Computed values

With hybrid DFT (HSE06), we obtain for a B–vacancy defect pair (B_C–V_C) in 3C-silicon carbide in F-43m (3C polytype, charge 0, spin 1/2, about Cs symmetry, nucleus: Si with 2 C at 1.86 to 1.87 Å and 1 B at 1.92 Å, 3.0 Å from the atom with the most spin) (remark: the isotropic part lacks core polarization) a Fermi-contact hyperfine coupling a for silicon-29 of -98.1 MHz and an A_dip(²⁹Si) (A∥ = A_iso + 2A_dip) of -12.8 MHz. With PBEsol on HSE06 geometries, we obtain for a Pt–S defect pair (Pt_Si–S_Si) in diamond cubic silicon (charge 0, spin 1, about C3v symmetry, nucleus: Si with 4 Si at 2.36 Å, 7.7 Å from the atom with the most spin, mean of 6 alike) (remark: the ground state is unsure; a mean over unlike nuclei or directions; not a gapped ground state in this method; sensitive to the k-mesh; rough, as it's sensitive to the k-mesh; the isotropic part lacks core polarization) a Fermi-contact hyperfine coupling a for silicon-29 of -1.28 MHz and an A_dip(²⁹Si) (A∥ = A_iso + 2A_dip) of -0.57 MHz.